Computed values

bare (0001) face of ruthenium, reaction [C4H7O2]* + HfCl4 → Cl* + [C4H7O2]HfCl3* at a full inhibitor layer of butanoic acid (bound by nPrCOOH → C4H7O2* + ½ H2; 6.3 per nm²), less one molecule per cell,, 1.57 nm² supercell, gas pressure 10 Pa / transition-state theory on r2SCAN+rVV10 (remark: not checked against measurements; from a constrained structure, not a true saddle; the top may be a constrained point on the way into the layer; with estimated vibrations) / log10 of the prefactor of the reaction from the adsorbed state in s⁻¹ (250 °C): 12.0